Simulation summary

According to r²SCAN+rVV10, the reaction B-N + NH3 → B-NH2 + H-N of one molecule with one B-N bond in amorphous sp²-bonded BN (at one 1.47 Å bond picked as typical, with the attacked B bonded to 3 N, and the leaving N to 3 B at angles of 110° and 122° to the bond, with the molecule beside it, before it reacts) (remark: the glass is a bond-switching model; other bonds change too) has a distance from the attacked B to the leaving N of 1.48 Å, a distance from the attacked B to the molecule's N of 3.52 Å, a distance from the molecule's N to the transferred H of 1.03 Å and a distance from the leaving N to the transferred H of 3.97 Å.